First-principles data

DFT-PBEsol predicts that Zn2MgCdS3Se (Pm) has a static k value of 9.
DFT-PBEsol gives rhombohedral CsSr₂O₆I (R3) a static k value of 10.
DFT-PBEsol gives orthorhombic SrCaSe₂S₂ (Pnc2) (remark: doubtful) a static k value of 12.
DFT-PBEsol gives monoclinic ScIn₂AlGaN₅ (Cm) a static k value of 12.
DFT-PBEsol gives monoclinic La₂AlGaO₆ (P2₁/c) a static k value of 27.
DFT-PBEsol predicts that orthorhombic BeHgS₂ (Pmn2₁) (remark: doubtful) has a static k value of 13.
DFT-PBEsol gives triclinic Zn₅TeS₂Se₂ (P1) a static k value of 10.
DFT-PBEsol predicts that tetragonal BaCrO₄ (I4₁/amd) has a static k value of 8.
DFT-PBEsol gives monoclinic BaSrAg₂Sb₂Se₆ (Pm) (remark: doubtful) a static k value of 47.
DFT-PBEsol gives orthorhombic In₂Al₃P₃S₃ (Pmm2) a static k value of 13.
DFT-PBEsol predicts that triclinic Zn₄SiGe₃O₁₂ (P1̄) has a static k value of 41.
r2SCAN+D3(BJ) gives orthorhombic SrYCuSe₃ (Cmcm) a static k value of 15.